* W_ad on free-standing ML h-BN: r2SCAN+rVV10 (remark: such values missed their lab check) charge-state transition level (1+/0) referenced to the VBM 1.20 eV, absolute (+1/0) transition level (vacuum level = 0) -4.85 eV, charge-state transition level (0/1−) referenced to the VBM 4.53 eV, absolute (0/-1) transition level (vacuum level = 0) -1.51 eV